DFT results

We ran PET-OMat-S (machine-learned potential) on Co5Pd (No. 38) (biaxially strained by -1.5% in the (001) plane) and found that its strain energy is 5.531 meV/atom and its mean in-plane stress (negative in compression) is -5.149 GPa.